DFT results

[HSE06 hybrid DFT] SnPtSeS₂ (C2/m, no. 12): calculated band gap = 2.0 eV
[r2SCAN-L] Nb₂Ta₃CN₄ (P6̄m2, no. 187): formation energy = -1.1 eV per atom